[HSE06] AlN, Ti-Zr pair (TiAl–ZrAl), charge -1, spin 1/2, about Cs symmetry (remark: the ground state is unsure): total spin population on the Al atoms = 0.21 electrons, total spin population on the N atoms = 0.26 electrons, total spin population on the Ti atoms = 0.10 electrons, total spin population on the Zr atoms = 0.43 electrons